Computed values

monoclinic hafnium(IV) oxide (space group P2_1/c, #14), Sc atom occupying a Hf lattice site, charge 0, spin 1/2, about C1 symmetry, nucleus: O with 3 Hf at 2.04 to 2.19 Å, 2.7 Å from the atom with the most spin
functional: PBEsol on HSE06 geometries
remark: a lower, rearranged state exists
a_iso(¹⁷O): -6.75 MHz
¹⁷O axial hyperfine parameter b with A∥ = a + 2b: -12.1 MHz
spin density integrated over the atom's Voronoi cell: 0.077 electrons

alpha-quartz SiO2 (space group P3221), vacancy of O next to a vacancy of Si, charge -1, spin 1/2, about C1 symmetry, nucleus: O with 2 Si at 1.60 to 1.65 Å, 5.05 Å from the atom with the most spin
functional: PBEsol on HSE06 geometries
a_iso(¹⁷O): -14.7 MHz
¹⁷O axial hyperfine parameter b with A∥ = a + 2b: -4.66 MHz
¹⁷O quadrupole coupling constant: -5.64 MHz
spin density integrated over the atom's Voronoi cell: 0.028 electrons

Si2N2O (space group Cmc21), vacancy of Si, charge -3, spin 1/2, about C1 symmetry, nucleus: O with 2 Si at 1.61 to 1.67 Å, 2.73 Å from the atom with the most spin
functional: PBEsol on HSE06 geometries
a_iso(¹⁷O): -3.58 MHz
¹⁷O axial hyperfine parameter b with A∥ = a + 2b: -1.70 MHz
¹⁷O quadrupole coupling constant: -4.23 MHz
spin density integrated over the atom's Voronoi cell: 0.009 electrons

alpha-Al2O3 (space group R-3c), Cr on Al's site, charge 0, spin 3/2, about C3 symmetry, nucleus: O with 3 Al at 1.84 to 1.96 Å and 1 Cr at 1.94 Å, 1.94 Å from the atom with the most spin, mean of 3 alike
functional: r2SCAN on HSE06 geometries
remark: in a test radical the isotropic part was over 25% off the all-electron value
a_iso(¹⁷O): -0.15 MHz
¹⁷O axial hyperfine parameter b with A∥ = a + 2b: 1.43 MHz

B4 zinc monoxide, oxygen–zinc divacancy (V_O–V_Zn), charge +1, spin 1/2, about C1 symmetry, nucleus: O with 3 Zn at 1.99 to 2.00 Å, with the most spin
functional: HSE06
a_iso(¹⁷O): -54.8 MHz
¹⁷O axial hyperfine parameter b with A∥ = a + 2b: -124 MHz
¹⁷O quadrupole coupling constant: -13.1 MHz
quadrupole asymmetry parameter: 0.02
spin density integrated over the atom's Voronoi cell: 0.848 electrons
N_s↑ − N_s↓ in the atom's PAW sphere: 0.013 electrons

alpha-quartz germanium(IV) oxide, N atom occupying an O lattice site, charge 0, spin 1/2, about C1 symmetry, nucleus: O with 2 Ge at 1.74 to 1.75 Å, 2.89 Å from the atom with the most spin
functional: DD-PBE0 on HSE06 geometries
a_iso(¹⁷O): -6.24 MHz
¹⁷O axial hyperfine parameter b with A∥ = a + 2b: -3.52 MHz
¹⁷O quadrupole coupling constant: -7.57 MHz
spin density integrated over the atom's Voronoi cell: 0.018 electrons

ordered Hf0.5Zr0.5O2 (space group Pc, #7), Al atom occupying a Zr lattice site, polar orthorhombic phase, Hf and Zr in alternate (001) planes, charge +1, spin 1, about C1 symmetry, nucleus: O with 1 Al at 2.03 Å and 2 Hf at 2.17 to 2.32 Å, with the most spin, mean of 2 alike
functional: HSE06
remark: a lower, rearranged state exists
a_iso(¹⁷O): -24.7 MHz
¹⁷O axial hyperfine parameter b with A∥ = a + 2b: -61.5 MHz
¹⁷O quadrupole coupling constant: -13.4 MHz
quadrupole asymmetry parameter: 0.20
spin density integrated over the atom's Voronoi cell: 0.818 electrons
N_s↑ − N_s↓ in the atom's PAW sphere: 0.012 electrons

InGaZnO4 (space group P2/m), Si on Ga's site next to Zn on Ga's site, Ga and Zn ordered in rows, charge +1, spin 1/2, about C1 symmetry, nucleus: O with 1 Zn at 1.97 Å and 3 In at 2.16 to 2.18 Å, 2.88 Å from the atom with the most spin
functional: HSE06
a_iso(¹⁷O): -4.24 MHz
¹⁷O axial hyperfine parameter b with A∥ = a + 2b: -6.85 MHz
¹⁷O quadrupole coupling constant: -0.44 MHz
quadrupole asymmetry parameter: 0.62
spin density integrated over the atom's Voronoi cell: 0.037 electrons
N_s↑ − N_s↓ in the atom's PAW sphere: 0.001 electrons

rutile SnO2 (space group P42/mnm), F on O's site next to a vacancy of Sn, charge -2, spin 1/2, about C1 symmetry, nucleus: O with 3 Sn at 2.07 to 2.08 Å, 2.63 Å from the atom with the most spin
functional: r2SCAN on HSE06 geometries
remark: in a test radical the isotropic part was over 25% off the all-electron value
a_iso(¹⁷O): -15.9 MHz
¹⁷O axial hyperfine parameter b with A∥ = a + 2b: -14.6 MHz

monoclinic zirconium(IV) oxide, Mg atom occupying a Zr lattice site, charge -1, spin 1/2, about C1 symmetry, nucleus: O with 2 Zr at 1.97 to 2.09 Å and 1 Mg at 2.02 Å, 2.81 Å from the atom with the most spin
functional: r2SCAN on HSE06 geometries
remark: this charge is never the stable one; in a test radical the isotropic part was over 25% off the all-electron value
a_iso(¹⁷O): -5.21 MHz
¹⁷O axial hyperfine parameter b with A∥ = a + 2b: -4.51 MHz

4H-SiC (space group P63mc), vacancy of Si next to interstitial O, 4H polytype, charge -1, spin 1/2, on the hexagonal site of Si, about Cs symmetry, nucleus: O with 2 C at 1.51 Å, part of the defect, 2.38 Å from the atom with the most spin
functional: r2SCAN on HSE06 geometries
remark: in a test radical the isotropic part was over 25% off the all-electron value
a_iso(¹⁷O): -92.8 MHz
¹⁷O axial hyperfine parameter b with A∥ = a + 2b: -5.70 MHz

bixbyite diindium trioxide, In vacancy, charge 0, spin 1/2, on the In site with 6 O at a mean 2.19 Å, about C2 symmetry, nucleus: O with 4 In at 2.16 to 2.23 Å, 2.78 Å from the atom with the most spin, mean of 2 alike
functional: r2SCAN on HSE06 geometries
remark: in a test radical the isotropic part was over 25% off the all-electron value
a_iso(¹⁷O): -5.94 MHz
¹⁷O axial hyperfine parameter b with A∥ = a + 2b: -3.89 MHz